BEEF-vdW on rev-vdW-DF2 geometries predicts that an ordered monolayer of the phosphonic acid C8H19O3P (R-PO(OH)2 → RPO3H* + ½ H2, R = octyl) on clean Cu(111) (coverage 5.21 molecules nm⁻², 2 per surface cell) (remark: not checked against measurements) has a ΔE_rxn per molecule (vs uncoated surface + gas, negative if favourable) of -1.19 eV and a φ (uncoated substrate) of 4.99 eV.